r2SCAN gives a Cd substitutional on Si (Cd_Si) in 4H-SiC (h configuration on the Si sublattice, M(q = +1) = 3 μ_B, M(q = 0) = 2 μ_B) (remark: this method missed its lab check) a charge-state transition level (0/+1) referenced to the VBM of 0.20 eV and a donor ionization energy (0/+1) of 2.40 eV. r2SCAN gives interstitial Ru in diamond cubic Si (Fd-3m) (in its lowest form at each charge) (remark: one charge would lose its carrier to a band) an acceptor ionization energy (-1/0) of 0.79 eV, a pressure coefficient of the (0/-1) charge transition level with respect to the valence band edge of -17 meV/GPa and a pressure coefficient of EC − ε(0/-1) of -1 meV/GPa. Experiment gives Si (Fd-3m) a defect level below the conduction band of 0.14 eV (single crystal, for Ru, acceptor, interstitial, DLTS). HSE06 predicts that a Mo substitutional on Si (Mo_Si) in sinoite (Si2ON2) (remark: less sure for a partly filled d or f shell; the host's gap may be too narrow) has a charge-state transition level (+1/+2) referenced to the VBM of 0.90 eV, a charge-state transition level (+1/+2) under the CBM of 5.69 eV, a charge-state transition level (0/+1) referenced to the VBM of 2.32 eV, a donor ionization energy (0/+1) of 4.27 eV, an acceptor ionization energy (-1/0) of 4.82 eV and a charge-state transition level (-1/0) under the CBM of 1.77 eV. DD-r2SCAN gives a substitutional Li impurity (Li_C) in cubic diamond (C) (energetically preferred configuration in each charge state) (remark: the spin is unsure) a charge-state transition level (0/+1) referenced to the VBM of 1.10 eV, a pressure coefficient of the (+1/0) charge transition level with respect to the valence band edge of 0 meV/GPa and a pressure coefficient of EC − ε(+1/0) of 6 meV/GPa. G0W0 from r2SCAN + r2SCAN+rVV10 relaxation energies gives a Ge substitutional on S (Ge_S) in CdI2-type HfS2 (remark: a charge may not be stable; a doubtful quasiparticle; not converged with the cell's size; not checked against measurements) a charge-state transition level (-2/-1) referenced to the VBM of 1.93 eV. G0W0 from r2SCAN + r2SCAN relaxation energies gives a K substitutional on Ga (K_Ga) in gallium arsenide GaAs (remark: spin-orbit coupling matters here, and is left out; not converged with the cell's size; not checked against measurements) a charge-state transition level (-2/-1) referenced to the VBM of 0.84 eV. r2SCAN with HSE06 band edges + a hydrogenic model with r2SCAN's band mass gives Zr on Ba's site in tetragonal BaTiO3 (P4mm) (remark: the perfect host is probably unstable at 0 K; less sure for a partly filled d or f shell; the host's gap is unsure) a charge-state transition level (+1/+2) referenced to the VBM of 3.30 eV, a charge-state transition level (+1/+2) under the CBM of 0.00 eV, a charge-state transition level (0/+1) referenced to the VBM of 3.31 eV and a donor ionization energy (0/+1) of 0.00 eV. r2SCAN predicts that an O vacancy (V_O) in zinc oxide ZnO (energetically preferred configuration in each charge state) (remark: not checked against measurements) has a charge-state transition level (0/+2) referenced to the VBM of 0.69 eV, a pressure coefficient of the (+2/0) charge transition level with respect to the valence band edge of -77 meV/GPa and a pressure coefficient of EC − ε(+2/0) of 87 meV/GPa. r2SCAN predicts that a S substitutional on N (S_N) in beta-Si3N4 (energetically preferred configuration in each charge state) (remark: a doubtful state; its two charges lie on unlike sites or axes; not checked against measurements) has a charge-state transition level (-3/-1) referenced to the VBM of 4.06 eV, a pressure coefficient of the (-1/-3) charge transition level with respect to the valence band edge of -23 meV/GPa and a pressure coefficient of EC − ε(-1/-3) of 38 meV/GPa. DD-r2SCAN predicts that a complex of a Li substitutional on Al and an interstitial H atom (Li_Al–H_i) in aluminum nitride AlN (energetically preferred configuration in each charge state) (remark: the spin is unsure; not checked against measurements) has a charge-state transition level (0/+1) referenced to the VBM of 1.04 eV, a pressure coefficient of the (+1/0) charge transition level with respect to the valence band edge of -5 meV/GPa and a pressure coefficient of EC − ε(+1/0) of 49 meV/GPa. HSE06 gives a complex of a B substitutional on Si and an interstitial H atom (B_Si–H_i) in α-quartz SiO2 (P3221, No. 154) (total magnetic moment 1 μB for q = +1 and 0 μB for q = 0) a charge-state transition level (0/+1) referenced to the VBM of 0.13 eV and a donor ionization energy (0/+1) of 7.69 eV. DD-r2SCAN gives an O vacancy (V_O) in ordered Hf0.5Zr0.5O2 (Pc, No. 7) (on the O sublattice with 2 Hf and 2 Zr neighbours, average bond length 2.19 Å, total magnetization 1 μB for q = -1 and 0 μB for q = -2) a charge-state transition level (-2/-1) referenced to the VBM of 5.73 eV and a charge-state transition level (-2/-1) under the CBM of 0.60 eV. DD-RSH-CAM gives an interstitial Si atom (Si_i) in zinc indium gallium oxide ZnInGaO4 (R3m, No. 160) (remark: a lower state may be missing; the guest may have taken a host atom's site; a less sure level; the host's gap may be too wide; this method missed its lab check) a charge-state transition level (+2/+3) referenced to the VBM of 4.01 eV and a charge-state transition level (+2/+3) under the CBM of 0.45 eV. HSE06 gives an interstitial Cu atom (Cu_i) in β-Ga2O3 (C2/m, No. 12) (remark: a lower state may be missing; less sure for a partly filled d or f shell; a charge may not be stable; the carriers may be the host's own; the host's gap may be too narrow; this method missed its lab check) a charge-state transition level (+2/+3) referenced to the VBM of 0.20 eV and a charge-state transition level (+2/+3) under the CBM of 4.03 eV. DD-RSH-CAM predicts that a C substitutional on N (C_N) in ordered Sc0.125Al0.875N (Cm, No. 8) (ordered alloy, 4b site with 3 Al and 1 Sc nearest neighbors at an average distance of 1.91 Å) (remark: an unsure finite-size correction; the carriers may be the host's own; a charge may not be stable; this method missed its lab check) has a charge-state transition level (+4/+5) referenced to the VBM of 0.82 eV and a charge-state transition level (+4/+5) under the CBM of 5.19 eV. r2SCAN+rVV10 gives a missing Se atom in free-standing puckered monolayer SnSe (remark: one charge is never the lowest in HSE06 (negative U); such values missed their lab check) an acceptor ionization energy (-1/0) of 1.06 eV, a charge-state transition level (-1/0) under the CBM of 0.32 eV and an absolute (0/-1) transition level (vacuum level = 0) of -3.59 eV. HSE06 predicts that NH on Te's site in free-standing monolayer 2H-MoTe2 (remark: the defect holds the carrier little better than the perfect sheet does; a charge is only barely stable; such values missed their lab check) has an acceptor ionization energy (-1/0) of 1.49 eV, a charge-state transition level (-1/0) under the CBM of 0.08 eV and an absolute (0/-1) transition level (vacuum level = 0) of -3.73 eV. HSE06 predicts that a complex of a Si substitutional on Al and an O vacancy (Si_Al–V_O) in theta-Al2O3 (C2/m, No. 12) (energetically preferred configuration in each charge state) (remark: not checked against measurements) has a charge-state transition level (0/+1) referenced to the VBM of 5.50 eV, a pressure coefficient of the (+1/0) charge transition level with respect to the valence band edge of 3 meV/GPa and a pressure coefficient of EC − ε(+1/0) of 42 meV/GPa. r2SCAN+rVV10 gives O_Cl defect in a free-standing BiOCl monolayer (remark: such values missed their lab check) an acceptor ionization energy (-1/0) of 0.76 eV, a charge-state transition level (-1/0) under the CBM of 2.44 eV and an absolute (0/-1) transition level (vacuum level = 0) of -6.95 eV. r2SCAN with HSE06 band edges gives an interstitial Mo atom (Mo_i) in polar orthorhombic HfO2 (Pca21, No. 29) (remark: a lower state may be missing; less sure for a partly filled d or f shell; the host's gap may be too narrow) a charge-state transition level (+2/+3) referenced to the VBM of 2.83 eV, a charge-state transition level (+2/+3) under the CBM of 3.25 eV, a charge-state transition level (+1/+2) referenced to the VBM of 3.30 eV, a charge-state transition level (+1/+2) under the CBM of 2.79 eV, a charge-state transition level (0/+1) referenced to the VBM of 4.14 eV and a donor ionization energy (0/+1) of 1.94 eV. HSE06 gives H adatom adjacent to a vacant W site in suspended monolayer 2H-WSe2 (remark: such values missed their lab check) a charge-state transition level (0/+1) referenced to the VBM of 0.21 eV, a donor ionization energy (0/+1) of 1.86 eV, an absolute (+1/0) transition level (vacuum level = 0) of -5.26 eV, an acceptor ionization energy (-1/0) of 1.13 eV, a charge-state transition level (-1/0) under the CBM of 0.95 eV and an absolute (0/-1) transition level (vacuum level = 0) of -4.34 eV. dielectric-dependent range-separated hybrid r2SCAN predicts that OH on Se's site in free-standing monolayer 2H-MoSe2 (remark: such values missed their lab check) has a charge-state transition level (0/+1) referenced to the VBM of 1.54 eV, a donor ionization energy (0/+1) of 0.89 eV and an absolute (+1/0) transition level (vacuum level = 0) of -4.44 eV. r2SCAN predicts that O_i defect in amorphous Ga-Zn oxide, cation ratio Ga:Zn = 1:1 (at a site where it rests at charge 0 as a peroxide ion, with O bonded to Ga at 1.94 Å, Zn at 2.05 Å, Zn at 2.06 Å, and O bonded to Zn at 1.95 Å, Zn at 2.33 Å, Zn at 2.41 Å) (remark: a learned potential made the glass; not checked against measurements, and a related check on crystals missed; one site in one model) has a charge-state transition level (-2/0) referenced to the VBM of 0.27 eV. DD-RSH-CAM gives a S substitutional on O (S_O) in wurtzite BeO (remark: the host's gap may be too wide) a charge-state transition level (0/+2) referenced to the VBM of 2.94 eV, a charge-state transition level (0/+2) under the CBM of 8.73 eV, a charge-state transition level (-2/0) referenced to the VBM of 10.43 eV and a charge-state transition level (-2/0) under the CBM of 1.24 eV.